DFT results

* inverse Heusler Fe2CoSi [F-43m]: LDA computed band gap 0.00 eV
* YAgSSe [Cmm2]: PBEsol longitudinal speed of sound in a polycrystal 4.254 km/s, transverse speed of sound in a polycrystal 2.290 km/s, elastic Debye temperature 271.0 K
* MgAu2Ga [P4/mmm]: TM formation energy -0.33 eV per atom
* HgAlPSe [R3m]: r2SCAN hole mass (harmonic mean over directions) 0.229 m_e